Calculated properties

## BaMnTaN3 [P21/c, monoclinic]
r2SCAN results
volume: 16 Å³/atom

## MnZr3N5 [C2/m, monoclinic]
r2SCAN results
volume: 12 Å³/atom